Be4Te3Se (P-43m) was studied in PBE+D3(BJ) (remark: doubtful: it includes the strain energy of another functional's geometry), where its mixing energy relative to BeTe and BeSe in the F-43m structure equals 26.57 meV/atom.